Calculations on Co2MnGa (space group P4/mmm) (started as P4/mmm (form 1)) with DFT-LDA yield a volume of 11.0 Å^3/atom.